akimotoite (MgSiO3) (R-3) (+1% uniaxial strain along [0001]) was studied in PBEsol, where its lowest optical-branch frequency at the BZ center (negative for an imaginary mode) equals 272.3 cm^-1.
Within PBEsol, hcp Na is found to have a lowest optical-branch frequency at the BZ center (negative for an imaginary mode) of 52.04 cm^-1.
Cu2O (Pn-3m) (+1.5% uniaxial strain along [111]) was studied in PET-OMat-S (machine-learned potential), where its lowest optical-branch frequency at the BZ center (negative for an imaginary mode) equals 45.10 cm^-1.
Within PBEsol, KIF<sub>4</sub> (I4/mcm, No. 140) is found to have a lowest optical-branch frequency at the BZ center (negative for an imaginary mode) of 55.82 cm^-1, a one-third of the trace of the high-frequency dielectric tensor of 2.366, a static refractive index n(0) averaged over directions of 1.538 and a Δn (n<sub>e</sub> − n<sub>o</sub>) of 0.055.
YTiO3 (Pm-3m) was studied in MACE-MPA-0 (machine-learned potential), where its lowest optical-branch frequency at the BZ center (negative for an imaginary mode) equals -137.5 cm^-1.
ordered PbHf<sub>0.5</sub>Zr<sub>0.5</sub>O<sub>3</sub> (P4mm, No. 99) was studied in PBEsol, where its lowest optical-branch frequency at the BZ center (negative for an imaginary mode) equals -80.35 cm^-1.
MoZn<sub>3</sub> (Pm-3m, No. 221) was studied in PET-OMat-S (machine-learned potential), where its lowest optical-branch frequency at the BZ center (negative for an imaginary mode) equals 156.0 cm^-1.
Within PBE+D3(BJ), TiZrS4 (P3m1) (+1.5% uniaxial strain along [11-20], other dimensions held) is found to have a lowest optical-branch frequency at the BZ center (negative for an imaginary mode) of -36.81 cm^-1.
Within SevenNet-0 (machine-learned potential), Ni4In3Si3 (Pm) (remark: doubtful: it relaxed to a cell whose proportions differ from the given one's by over 8%) is found to have a lowest optical-branch frequency at the BZ center (negative for an imaginary mode) of 44.15 cm^-1.
MgHgSe2 (P3m1) was studied in vdW-DF-cx, where its lowest optical-branch frequency at the BZ center (negative for an imaginary mode) equals 35.32 cm^-1.
Within PBE, cubic perovskite SrNbO<sub>3</sub> (-1.5% strain along [110], no Poisson relaxation) is found to have a lowest optical-branch frequency at the BZ center (negative for an imaginary mode) of 85.81 cm^-1.
Nb2O5 (Pmmn) was studied in PBEsol, where its lowest optical-branch frequency at the BZ center (negative for an imaginary mode) equals 37.67 cm^-1, its one-third of the trace of the high-frequency dielectric tensor equals 5.331 and its static refractive index n(0) averaged over directions equals 2.309. As measured, Nb2O5 (B, C2/c) has a refractive index of 2.64 (at 632.8 nm).